HgCd₂Se₂Te(11-20) surface (P3m1), 6.6 Å film / r²SCAN+D3(BJ) / ionisation energy: 5.52 eV
Zn₂CuP₂O₈(001) surface (P-1), 18.4 Å film / DFT (PBEsol) / ionisation energy: 7.12 eV
ordered HgSe₀.₂Te₀.₈(100) surface (I-4), 15.3 Å film / DFT-LDA / ionisation energy: 5.29 eV
CaC2-type BaO₂(100) surface, 15.1 Å film / TASK / ionisation energy: 3.20 eV
Al₂Ga₃P₄Sb(010) surface (Cm), 5.9 Å film / DFT (PBEsol) / ionisation energy: 5.33 eV
stannite Cu2CdGeSe4 (I-42m), (100) surface, 8.6 Å film / r2SCAN meta-GGA / ionisation energy: 5.65 eV
SnSc₂MgO₆(10-10) surface (P-3m1), 11.6 Å film / HSEsol / ionisation energy: 6.12 eV
BeSiSb₂(110) surface (I-42d), 12.3 Å film / LAK / ionisation energy: 4.88 eV
Fr2Ni3S4 (Fmmm), (110) surface, 5.1 Å film / HSE06 hybrid DFT / ionisation energy: 3.43 eV
Sb2SSeTe (C2/m), sheet, 3 layers / r²SCAN+D3(BJ) / ionisation energy: 4.89 eV
ordered InP₀.₇₅As₀.₂₅(11-20) surface (R3m), 10.5 Å film / HSE12 / ionisation energy: 5.64 eV
Zn₃Cd₂SSe₄(100) surface (C2), 13.7 Å film / DFT (PBEsol) / ionisation energy: 5.51 eV
InLiI₄O₁₂ (P-1), 2D slab, 2 layers / HSE06+D3 / ionisation energy: 7.80 eV
ordered Cd₀.₈Zn₀.₂S(11-20) surface (R3m), 4.0 Å film / HSE06 hybrid DFT / ionisation energy: 6.64 eV
ReMoTaS₆, 2D slab / HSEsol / ionisation energy: 6.06 eV
NaCNS(110) surface (Pnma), 9.6 Å film / DFT (PBEsol) / ionisation energy: 5.23 eV
SrCF (C2/m), (010) surface, 10.2 Å film / HSE06 hybrid DFT / ionisation energy: 5.35 eV
HgAg₂SI₂(100) surface (Cmc2₁), 20.3 Å film / vdW-DF3-opt2 / ionisation energy: 6.01 eV
SrYSe2F (P4/nmm), (100) surface, 4.1 Å film / DFT (PBEsol) / ionisation energy: 5.17 eV
CuLaBaS₃(010) surface (P2₁/m), 6.1 Å film / HSE12s / ionisation energy: 4.61 eV
ordered Rb₂S₀.₅Se₀.₅(101) surface (P4/mmm), 13.5 Å film / DFT (PBEsol) / ionisation energy: 3.03 eV
GaIn₃P₃Sb(010) surface (Amm2), 20.9 Å film / r2SCAN meta-GGA / ionisation energy: 4.70 eV
MgPSe3 (R-3), sheet, 1 layer / DFT-LDA / ionisation energy: 6.12 eV
La₂STe₂(010) surface (Cmc2₁), 8.8 Å film / DFT (PBEsol) / ionisation energy: 4.02 eV